DFT results

NbRuSi [Pnma]
functional: r²SCAN
average volume per atom: 15 Å3/atom

monoclinic CaMoN3 [C2/m]
functional: r2SCAN shifted to the HSE06 gap
refractive index (589 nm, nearly ⊥ bc plane): 2.55
refractive index for 589 nm light polarised parallel to the b-axis: 3.10
refractive index at 4° from [001] at a wavelength of 589 nm: 3.21

Sr2Pt4Zn3Al [P-4m2]
functional: r²SCAN
modulus of elasticity in shear: 29.5 GPa
E: 80.6 GPa
Poisson's ratio: 0.37
density ρ: 10.1 g cm⁻³
bulk modulus: 100 GPa
universal elastic anisotropy index: 0.42

monoclinic Sn2P5O15 [Pc]
functional: HSE06
largest magnitude of the magnetisation integrated over one Sn-centred atomic sphere: 0.19 μ_B